Computed values

According to PBE, a neutral H interstitial in rock-salt TiN [Fm-3m] (32-atom cell) has a density of states within about 0.4 eV of the Fermi level of 0.401 states/eV per atom.
According to PBEsol+D3(BJ), ordered Sn0.5Si0.5O2(010) surface [Cmmm] (6.5 Å thick layer) has a computed band gap of 1.5 eV.
At the PBEsol level, a neutral Ge vacancy in GeSi2 [I-4m2] (30-atom cell) shows a mean outward shift of the defect site's first shell of neighbours of -0.446 Å and a largest shift of a host atom of 0.550 Å.
At the PBEsol level, a neutral vacant Co site in HfCo4Al8 [C2/m] (26 atoms per supercell) shows a mean outward shift of the defect site's first shell of neighbours of 0.000 Å and a largest shift of a host atom of 0.076 Å.
According to PBEsol, a Li atom occupying a Mg lattice site (site 1 of 2) in MgZn2O3 [P3m1] (site fraction 1/6) has a substitution energy of 3.3 eV.
In experiments on bulk AlSb (zincblende, F-43m), the band gap is 1.62 eV. According to PBE+D3(BJ), wurtzite aluminum antimonide(11-20) surface (6.6 Å thick layer) has a computed band gap of 0.6 eV.
According to LDA, an ultrathin sheet of SnZnTe2 [R3m] (1-layer slab) (remark: doubtful) has an ionization potential of 6.0 eV.
According to PBEsol, AuSn2 [Fm-3m] has a density of states within about 0.2 eV of the Fermi level of 0.531 states/eV per atom and a mean Fermi velocity of 9.646 10⁵ m/s.
At the LDA level, an ultrathin sheet of ordered Sn0.5Ge0.5Se2 [P2/m] (2-layer stack) (remark: doubtful) shows a work function of 5.9 eV.
According to PBEsol, Al substituting for Si in Ge3Si3N8 [P-6] (1 in 6) has a lattice constant a of 7.875 Å, a lattice constant c of 3.008 Å, a mean distance from the doped site to its 4 nearest neighbours of 1.844 Å and a change in volume per atom of 1.750 %.
According to PBE, BaNi2As2 [C2/m] has a shortest distance between two atoms of 2.354 Å.
At the PBEsol level, face-centered cubic rhodium(311) surface (3.4 Å thick layer) shows a surface energy of 2.8 J/m².